Computed values

ordered Sr0.75Ca0.25Ag (P4/mmm), In replacing Ag, 1 of 16 replaced
functional: HSE06 hybrid DFT
substitution energy: -0.4 eV

TaNi3 (Pm-3n), Nb replacing Ta, 1 of 8 replaced
functional: r2SCAN meta-GGA
substitution energy: 0.2 eV

Nb2Sn3S6Se4 (P1), vanadium replacing Sn (next to 4 S and 2 Se), 1 of 6 replaced
functional: rVV10
remark: doubtful: it relaxed to a cell whose proportions differ from the given one's by over 8%
substitution energy: -0.9 eV

KBrF4 (I4/mcm), Na replacing K, 1 of 4 replaced
functional: PBEsol+D3(BJ)
substitution energy: 0.5 eV

VSnS2Se2 (Cm), Sb substituting for Se (next to 1 Sn and 2 V), 1 in 12
functional: r2SCAN+D3(BJ)
substitution energy: 0.2 eV

Y2PtSi3 (P6/mmm), Zr substituting for Y (next to 12 Si), 1 in 8
functional: r2SCAN meta-GGA
remark: doubtful
substitution energy: 0.9 eV

La8SnBi4Te3 (R-3m), In replacing Bi (site 1 of 2), 1 of 8 replaced
functional: r2SCAN+SOC
remark: doubtful: it includes the strain energy of another functional's geometry
substitution energy: 1.7 eV

SrPdBi2O6 (R3), Sb substituting for Bi (site 2 of 2), 1 in 8
functional: HSE06 hybrid DFT
remark: doubtful: it includes the strain energy of another functional's geometry
substitution energy: -0.2 eV

TiPd4Au3 (C2/m), In substituting for Au (next to 4 Au and 8 Pd), 1 in 12
functional: HSE06 hybrid DFT
remark: doubtful: it includes the strain energy of another functional's geometry
substitution energy: -1.5 eV

MgTl2SnS4 (I-42m), Ge replacing Sn, 1 of 4 replaced
functional: r2SCAN+rVV10
remark: doubtful: it includes the strain energy of another functional's geometry
substitution energy: 0.1 eV

Mg4AuSn (R-3m), Mn replacing Mg (10-fold site), 1 of 16 replaced
functional: DFT-LDA
remark: doubtful: it includes the strain energy of another functional's geometry
substitution energy: 2.0 eV

hcp Ag, Pb substitutional, 1 of 36 replaced
functional: GAM
remark: doubtful: it includes the strain energy of another functional's geometry
substitution energy: 0.2 eV